Calculations on an O atom (neighbours Zn at 1.92 Å (which has 4 O), Zn at 2.03 Å (4 O), In at 2.17 Å (6 O), In at 2.23 Å (6 O); 2.58 Å from the defect) at an O vacancy holding one H (charge +1; as H on metal; the missing O was bonded to 1 Ga and 2 Zn; nearest metals Ga at 1.7 Å, Zn at 2.2 Å, Zn at 2.3 Å, Ga at 3.2 Å and Ga at 3.4 Å) in amorphous InGaZnO4 with r2SCAN (remark: not checked against measurements; a learned potential made the glass; without the cell's charged background, about 0.2 eV higher per unit of positive charge; with the core hole its sign may differ) yield an initial-state ΔBE(O 1s) vs. the O mean in the defect-free film of 0.18 eV and an initial-state O 1s core-level shift (CLS) from the same atom's binding energy in the pristine structure of 0.70 eV.
Calculations on an O atom (bonded to 3 Ga; to 4 Ga without the defect; 2.32 Å from the defect) at an O vacancy (charge 0; the missing O was bonded to 2 Ga and 2 Zn; nearest metals Zn at 1.6 Å, Ga at 1.6 Å, Zn at 2.2 Å, Ga at 2.3 Å and Ga at 3.2 Å) in non-crystalline Ga-Zn oxide of metal composition Ga:Zn = 5:1 with r2SCAN (remark: not checked against measurements; a learned potential made the glass; with the core hole its sign may differ) yield an initial-state ΔBE(O 1s) vs. the O mean in the defect-free film of -0.03 eV and an initial-state O 1s core-level shift (CLS) from the same atom's binding energy in the pristine structure of 0.15 eV.
With r2SCAN, we obtain for an O atom (bonded to 2 In and 1 Ga; 3.53 Å from the defect) at interstitial H (charge +1; as a hydroxyl; nearest metals Zn at 2.4 Å, Ga at 2.4 Å, In at 2.7 Å, Zn at 3.1 Å and In at 3.1 Å) in a-In–Ga–Zn–O with cation ratio In:Ga:Zn = 1:3:2 (remark: not checked against measurements; a learned potential made the glass; without the cell's charged background, about 0.2 eV higher per unit of positive charge; with the core hole its sign may differ) an initial-state ΔBE(O 1s) vs. the O mean in the defect-free film of -0.40 eV and an initial-state O 1s core-level shift (CLS) from the same atom's binding energy in the pristine structure of 0.04 eV.
With r2SCAN, we obtain for an O atom (bonded to 3 In; 2.55 Å from the defect) at an O vacancy (charge +2; the missing O was bonded to 3 In; nearest metals In at 2.1 Å, In at 2.2 Å, In at 2.6 Å, In at 2.7 Å and Zn at 3.6 Å) in a-In–Ga–Zn–O with cation ratio In:Ga:Zn = 3:1:2 (remark: not checked against measurements; a learned potential made the glass; without the cell's charged background, about 0.2 eV higher per unit of positive charge; with the core hole its sign may differ) an initial-state ΔBE(O 1s) vs. the O mean in the defect-free film of 0.26 eV and an initial-state O 1s core-level shift (CLS) from the same atom's binding energy in the pristine structure of 0.50 eV.